With LDA, we obtain for Al$_{3}$As$_{2}$P (P3m1) ((10$\bar{1}$0)-plane biaxial strain: -2%) an average electron effective mass of 0.32 m0.
With PBEsol, we obtain for BeCdSSe (P3m1) ((0001)-plane biaxial strain: -2.25%) an average electron effective mass of 0.13 m0.